Computed values

r2SCAN+SOC run on Al5 In3 N6 P2 (space group P3m1), Ge dopant on an Al site (GeAl) (site 2 of 5), site fraction 1/15 finished: density of states within about 0.4 eV of the Fermi energy = 0.078 states/eV per atom
SOGGA run on B2 Co8 Ni1 Si4 (space group I-42m) finished: density of states within about 0.4 eV of the Fermi energy = 0.847 states/eV per atom
r2SCAN run on Ni4 Pd1 Ti1 (space group F-43m), neutral missing Pd atom (VPd), calculated in a cell of 24 atoms finished: density of states within about 0.4 eV of the Fermi energy = 0.967 states/eV per atom
PBEsol run on copper germanium telluride (space group P1), neutral Te on the Ge site (TeGe) (site 3 of 4), calculated in a cell of 24 atoms finished: density of states within about 0.4 eV of the Fermi energy = 0.376 states/eV per atom
LDA run on Au1 Mg4 Sn1 (space group R-3m), Ga dopant on a Mg site (GaMg) (10-fold site), site fraction 1/16 finished: density of states within about 0.4 eV of the Fermi energy = 0.370 states/eV per atom
r2SCAN+rVV10 run on trichromium silicide (space group Pm-3n), Nb dopant on a Cr site (NbCr), site fraction 1/24 finished: density of states within about 0.4 eV of the Fermi energy = 0.631 states/eV per atom
HSE06 run on In3AlAs4 (space group R-3m) finished: density of states within about 0.4 eV of the Fermi energy = 0.402 states/eV per atom
HSE03 run on Ba1 Ge3 Pt1 (space group I4mm) finished: density of states within about 0.4 eV of the Fermi energy = 0.301 states/eV per atom
r2SCAN run on Ni2 Pt3 Y1 (space group P6/mmm) finished: density of states within about 0.4 eV of the Fermi energy = 0.811 states/eV per atom
r2SCAN+rVV10 run on C1 Hf1 N1 Ta1 (space group P3m1) finished: density of states within about 0.4 eV of the Fermi energy = 0.181 states/eV per atom
r2SCAN run on Ba4 O6 Rh1 (space group I4/mmm) finished: density of states within about 0.4 eV of the Fermi energy = 0.356 states/eV per atom
SCAN run on Ga2 Ir1 Li1 (space group Fm-3m), neutral Ga on the Li site (GaLi), calculated in a cell of 32 atoms finished: density of states within about 0.4 eV of the Fermi energy = 0.384 states/eV per atom
PBEsol run on Ba1 La2 Zn3 (space group P4/mmm), neutral Zn on the La site (ZnLa), calculated in a cell of 24 atoms finished: density of states within about 0.4 eV of the Fermi energy = 0.911 states/eV per atom
r2SCAN run on LaCrOSe2 (space group C2/m), Pt substituting for Cr (12-fold site), 1 in 6 finished: density of states within about 0.4 eV of the Fermi energy = 0.151 states/eV per atom, spin polarization near the Fermi level = 14.17 %, total magnetization of the cell = 15.82 Bohr magnetons, largest atomic spin magnetic moment = 3.143 Bohr magnetons
r2SCAN+SOC run on Au1 Ba1 Sn3 (space group I4mm), Cd dopant on an Au site (CdAu), site fraction 1/5 finished: density of states within about 0.4 eV of the Fermi energy = 0.301 states/eV per atom
HSE06 run on Co6 Ir1 Pt1 (space group P-6m2) (remark: doubtful: the run may have ended in a false, metastable or unconverged electronic or spin state) finished: density of states within about 0.4 eV of the Fermi energy = 0.331 states/eV per atom, spin polarization near the Fermi level = -47.95 %, largest atomic spin magnetic moment = 2.237 Bohr magnetons
HSE06 run on L12 Fe3Ga (space group Pm-3m) (remark: doubtful: the run may have ended in a false, metastable or unconverged electronic or spin state) finished: density of states within about 0.4 eV of the Fermi energy = 0.537 states/eV per atom, spin polarization near the Fermi level = -54.00 %
optB88-vdW run on Cu3Au-type Pt3In, Ca dopant on an In site (CaIn), site fraction 1/8 finished: density of states within about 0.4 eV of the Fermi energy = 0.724 states/eV per atom
r2SCAN run on Ag1 Al2 Au2 La1 (space group P-3m1), neutral Au on the Al site (AuAl), calculated in a cell of 24 atoms finished: density of states within about 0.4 eV of the Fermi energy = 0.442 states/eV per atom
rev-vdW-DF2 run on As3 K2 Mo3 (space group P-6m2) finished: density of states within about 0.4 eV of the Fermi energy = 0.543 states/eV per atom
N12 run on Mo1 Nb2 Ta1 W4 (space group Pmmm) finished: density of states within about 0.4 eV of the Fermi energy = 0.552 states/eV per atom
BEEF-vdW run on Mg3AgZn8 (space group P3m1), neutral Mg vacancy (next to 3 Ag, 1 Mg and 12 Zn), 36-atom cell finished: density of states within about 0.4 eV of the Fermi energy = 0.272 states/eV per atom
r2SCAN run on TaPd (space group P4/nmm), Mg substituting for Pd, 1 in 16 finished: density of states within about 0.4 eV of the Fermi energy = 0.648 states/eV per atom
PBEsol run on Hf1 Nb2 O8 Ti1 (space group C2), neutral missing O atom (VO) (next to 2 Nb and 1 Ti), calculated in a cell of 36 atoms finished: density of states within about 0.4 eV of the Fermi energy = 0.418 states/eV per atom, spin polarization near the Fermi level = 19.85 %, largest atomic spin magnetic moment = 0.213 Bohr magnetons